Simulation summary

1. γ-AlTi (P4/mmm), point defect Pb(Al), on 1 of 16 sublattice sites: DFT-r2SCAN ΔE_sub 1.01 eV
2. Al3In3N4P2 (P1), point defect Ge(P) (next to 4 Al), on 1 of 4 sublattice sites: DFT-HSE06 (remark: doubtful) total spin moment per cell 0.333 Bohr magnetons, maximum spin magnetic moment on a single atom 0.118 Bohr magnetons
3. AgKPRb (Amm2), neutral point defect Ag(Rb), 32-atom cell, μi = μi(pure element): DFT-r2SCAN formation energy E_f 1.35 eV
4. Al2Fe3Ge(10-10) slab (P63/mmc), d_slab = 8.4 Å: DFT-PBEsol total magnetic moment per atom 0.82 μ_B/atom
5. BaIrO6Sc (P312), neutral point defect Ba(i), 27-atom supercell: DFT-r2SCAN density of electronic states g(E) within roughly 0.4 eV on either side of the Fermi level 0.293 states/eV per atom, spin polarization P close to the Fermi level 97.81 %, total spin moment per cell 8 Bohr magnetons, maximum spin magnetic moment on a single atom 1.197 Bohr magnetons
6. LaRh2Zn3 (P6/mmm), neutral point defect La(Rh), 36-atom supercell: r2SCAN+SOC density of electronic states g(E) within roughly 0.4 eV on either side of the Fermi level 0.517 states/eV per atom
7. MoNb(311) slab (Fd-3m), d_slab = 7.7 Å: PET-OMat-S (machine-learned potential) γ_surf 2.75 J/m2
8. Co2GaSc3 (P4/mmm), point defect Ni(Co), on 1 of 8 sublattice sites: DFT-r2SCAN (remark: doubtful: it includes the strain energy of another functional's geometry) ΔE_sub -0.30 eV